DFT results

formula	case	functional	remark	initial-state part of the As 3d shift (relative to the mean line inside the GaAs without the defect) [eV]	final-state (screening) part of the As 3d shift (relative to the mean line inside the GaAs without the defect) [eV]
Al$_{0.25}$Ga$_{0.75}$As coherently grown on (001)-oriented GaAs	As atom (bonded to 1 Al at 2.43 Å and 3 Ga at 2.45 to 2.48 Å; 4.1 Å from the defect's centre; 4.9 Å into the Al0.25Ga0.75As from the interface) at Ga on As's site (charge -1; spin moment 1 μB; 4.9 Å into the Al0.25Ga0.75As from the interface) in a stack	PBEsol ΔSCF on HSE06 geometries	atoms' shifts narrowly missed their lab check; one small model of the interface; the alloy is an ordered stand-in; not converged with the cell's size; includes this model's interface dipole	-0.40	0.05